First-principles data

Within r2SCAN meta-GGA, LiN$_{2}$Ta in No. 122 is found to have a calculated band gap of 2.35 eV.
FeB-type titanium monosilicide (under +2.25% shear between [100] and [010]) was studied in r2SCAN meta-GGA (remark: without LO-TO splitting), where its highest-frequency Γ mode without LO–TO splitting equals 467 cm⁻¹.